Calculated properties

Q: What does DFT-r2SCAN give for hexagonal Ga2Sc (No. 191)?
A: The density is 5.829 g/cm³, the mean distance to the nearest neighbour is 2.637 Å, the lattice constant a is 4.276 Å, the lattice constant c is 3.317 Å and the mean distance from the Ga site to its 3 nearest neighbours is 2.469 Å.